crystal  case  method  remark  net growth per cycle of tungsten at a deposition temperature of 300 °C [atoms/nm²]  net growth per cycle of tungsten at a deposition temperature of 400 °C [atoms/nm²]
WF6/H2 thermal ALD process for W on W(110)  doses: 10 Pa for 2 s then 100 Pa for 10 s, with 5 s purges  a mean-field microkinetic model on optB88-vdW//rev-vdW-DF2 (worse than guessing on published processes)  this model missed its lab check; self-limited growth  1.3  2.1